Simulation summary

Within transition-state theory on r2SCAN+rVV10 (no better than guessing on published processes), the initial uptake of bis(ethylcyclopentadienyl)ruthenium after the inhibitor (dimethylamino)trimethylsilane (100 Pa; a layer with a one-molecule gap in each cell wherever it stays) on clean Ru(0001) vs. a-Si3N4, σ(NH2) = 4.3 nm⁻², σ(NH) = 4.3 nm⁻² (precursor at 10 Pa) (remark: this method missed its lab check on sticking probabilities; first steps on ideal surfaces, not a film's selectivity; one patch of a glass that a learned potential made; the slab has a lower form; this approach missed its lab check on selectivity; uptake on Ru(0001) may be too high; uptake on Si3N4 is rough) is found to have a base-10 logarithm of the uptake rate on Ru(0001) relative to Si3N4 at 150 °C of 24.2, a base-10 logarithm of the uptake rate on Ru(0001) relative to Si3N4 at 250 °C of 20.6 and a base-10 logarithm of the uptake rate on Ru(0001) relative to Si3N4 at 350 °C of 18.1. Within transition-state theory on HSE06-D3(BJ)//r2SCAN+rVV10, the reaction Ru(PhEt)(Et-chd) → Ru(PhEt)* + Et-chd (Ru(PhEt)(Et-chd) = (1-ethyl-1,4-cyclohexadiene)(ethylbenzene)ruthenium) at a full inhibitor layer of (dimethylamino)trimethylsilane (bound by SiMe3(NMe2) + H* → SiC3H9* + C2H7N; 2.8 per nm²), less one molecule per cell, on amorphous SiO2 with 4.1 OH per 100 Å² of surface (1.45 nm² cell, gas at 10 Pa) (remark: not checked against measurements; from a constrained structure, not a true saddle; one patch of a glass that a learned potential made; the constraint may raise the top; the slab has a lower form; the top is only rough; with estimated vibrations) is found to have a log10 of the rate constant from the adsorbed state in s⁻¹ at 250 °C of -16.5. Within RPBE//r2SCAN+rVV10, the etch step (*Si)2(*SiH)SiF + HF(g) + H2O(g) → (*Si)(*SiH)SiF2 + *SiH + H2O(g) (HF breaking the Si-Si back bond, with H2O as the proton's relay; biaxially strained by -2%) on Si(100)-(2×1):H with one H per dimer atom (1.14 nm² cell) (remark: r2SCAN+rVV10 missed its lab check on barriers; a higher saddle may lie on the way; the saddle covers only a later part of the step; the saddle covers only part of the step) is found to have a backward activation energy Ea,b (adsorbed products as reference) of 1.47 eV. Hf on Al's site in α-Al2O3 (R-3c) (in its lowest form at each charge) was studied in DD-r2SCAN (remark: not checked against measurements), where its relaxation volume for q = -1, EF at the VBM equals 16.7 Å^3, its defect relaxation volume in charge state -1 at EF = E_CBM equals 8.6 Å^3, its gradient of formation energy against tensile biaxial strain, (001) plane, charge -1, p-type limit (EF at VBM) equals -652 meV/% and its strain sensitivity of the charged-state formation energy at the VBM, q = -1, uniaxial tensile stress along [100], signed per unit tensile strain equals -230 meV/%. the gas-phase reaction Sr(NH2)2 → Sr(NH2) + NH2 was studied in ωB97M(2)//PBE0-D3(BJ) (remark: not checked against measurements), where its BDE_298 equals 297.9 kJ/mol. Within PBE0-D3(BJ) on r2SCAN+rVV10 geometries, the reaction Si-N + H2O → Si-OH + H-N of one molecule with one Si-N bond in amorphous SiCN:H dielectric whose H atomic fraction is 21% (represented by Si46N32C26H28) (at one 1.84 Å bond picked for a low transition state, with the attacked Si bonded to 1 N and 3 C, and the leaving N to 3 Si at angles of 84° and 132° to the bond) (remark: not checked against measurements; the glass is a bond-switching model; this glass's gap and easiest reactions may be those of defects) is found to have an initial-state energy (molecule next to the bond) referenced to the free gas and the bare glass of -0.44 eV. Within LAK on r2SCAN geometries, an O atom (bonded to 1 In, 1 Ga and 1 Zn at 1.88 to 2.06 Å) in amorphous InGaZnO4 of low density (5.24 g/cm³) (defect-free, quenched sample 3) (remark: such values missed their lab check; a learned potential made the glass) is found to have a ¹⁷O NMR quadrupolar coupling parameter C_Q of -4.28 MHz. A C atom (bonded to 3 H and Al; one of 2 alike) of gaseous isopropoxodimethylaluminium (AlMe2(OiPr)) (isolated molecule) was studied in r2SCAN+rVV10, where its bond length d(C-H) equals 1.09 Å and its bond length d(C-Al) equals 1.94 Å. Within r2SCAN+rVV10, an antiparallel bilayer of PtSe2 sliding from AbC AcB to AbC BaC stacking (under a vertical pressure of 1 GPa, sites lettered from the bottom, anions in capitals) (remark: not checked against measurements) is found to have a 2D stiffness coefficient C11 of a single layer of 81.9 N/m and a 2D stiffness coefficient C12 of a single layer of 22.9 N/m. a cubic MgO (110) slab model (rock salt, Fm-3m, 10 cation layers, no substrate) (2×2 cell, with 2 HF taken up on each face per 50 Å² cell) was studied in r2SCAN+rVV10 (remark: not checked against measurements), where its average Bader charge per cation in cation layer 1 from each surface, both sides averaged equals 1.68 e, its average Bader charge per cation in cation layer 2 from each surface, both sides averaged equals 1.67 e, its average Bader charge per cation in cation layer 3 from each surface, both sides averaged equals 1.67 e, its average Bader charge per cation in cation layer 4 from each surface, both sides averaged equals 1.67 e and its average Bader charge per cation in cation layer 5 from each surface, both sides averaged equals 1.67 e. B2 LaIn (r2SCAN structure) was studied in r2SCAN meta-GGA (remark: the lattice has imaginary phonons at 295 K in one or more functionals), where its resistivity–mean free path product, constant-λ approximation equals 32.3 ×10⁻¹⁶ Ω m². The reaction SiH2CH3* → SiH(CH3)* + H* (decomposition of an adsorbed fragment; the group's H moves to a surface Si atom that is three or more bonds from its site, and its Si atom bonds to a surface Ge atom that is two bonds from its site) at the two atoms of one dimer (Si-SiH2CH3 and Si-H) on otherwise clean 2×1 surface of fully strained Si0.5Ge0.5(001) on Si, in-plane strain −2.0% (2.36 nm² cell) was studied in RPBE//r2SCAN+rVV10 (remark: r2SCAN+rVV10 missed its lab check on barriers; a spin crossing wasn't calculated; a state with two lone dangling bonds may have a lower, spin-polarized form; a structure isn't fully relaxed; one random arrangement of the alloy), where its forward barrier from the beginning of the reaction path equals 1.27 eV and its reverse barrier equals 0.96 eV.